La3Mg4Ge4 (space group Immm) / r2SCAN / mean atomic volume 24 Å³ per atom
Cr3GaC (space group Pm-3m) / r2SCAN / modulus of rigidity (G) 126 GPa / tensile modulus 292 GPa / Poisson ratio 0.16 / ρ_calc 6.40 g/cm3 / bulk modulus 144 GPa / elastic anisotropy index Aᵁ 0.18
SrPdZrS3 (space group P21/m) / HSE06 / calculated band-gap energy 0.0 eV
FeAgSn4 (space group I4/mcm) / r2SCAN / bulk modulus 63 GPa
SrAg7Al5 (space group Imm2) / r2SCAN / mean atomic volume 18 Å³ per atom
Li4ZnTeO6 (space group C2) / r2SCAN / mean atomic volume 9 Å³ per atom
RbIrCdH6 (space group P312) / r2SCAN with spin–orbit coupling / magnitude of the valence-band spin splitting 620 meV / spin splitting ΔCB 13 meV
YZn3As3 (space group Ama2) / r2SCAN / r2SCAN band gap before spin-orbit correction 0.49 eV